Crystal; Space group; Theory; Result; expt.
Mg2ZnO3; #139; a calculation of effective masses (r2SCAN on HSE06's structure, without spin-orbit coupling); "average hole effective mass (r2SCAN) 0.88 mₑ; DOS effective mass of electrons mde 0.32 mₑ; m*e along the lightest axis 0.32 mₑ; electron effective mass in the heaviest direction 0.33 mₑ; energy of the next band above the CBM at the same k-point, relative to the CBM 4.68 eV; hole density-of-states effective mass 4.20 mₑ"; -
PoO2 (polonium(IV) oxide); #225; HSE; E_f -0.82 eV atom⁻¹; formation enthalpy = -60 kcal/mol (298 K)
LiCuBe2; Fm-3m; GGA-PBEsol; "logarithmically averaged phonon energy ħω_log 31.8 meV; London magnetic penetration depth of the defect-free crystal 26 nm; ξ_clean 691 nm; spread of SC gap Δ(k) over the FS 22 %; λ⟨ω²⟩ 747 meV²"; -
ReTc; Pmma; r²SCAN; magnetic moment per atom 0.00 Bohr magnetons per atom; -
CaPdAs; P-6m2; r²SCAN; E_f -1.06 eV atom⁻¹; -
Li2HgPb; #225; anisotropic Eliashberg theory in r2SCAN; superconducting transition temperature from anisotropic Eliashberg theory with the r2SCAN functional 3.8 K; -
LiAg3O2; #72; r²SCAN; "volumetric mass density 7.18 g/cm3; E_compound − E_competing phases -26 meV atom⁻¹; cohesive energy of the solid 3.31 eV atom⁻¹"; density = 7.04 g/cm³
LaBiSb; #63; r²SCAN; V/N 31.3 Å³ per atom; -
Ca2PdTiO6; #11; r²SCAN; ε(0) 55.6; -
KCdTl; #129; rev-vdW-DF2; E_f -0.08 eV atom⁻¹; -
YGaS2; #160; r²SCAN; V/N 24.6 Å³ per atom; -
Cs2SiSb2; #72; PBEsol, on the structure from r2SCAN+rVV10; clamped-ion dielectric permittivity within GGA-PBEsol 7.46; -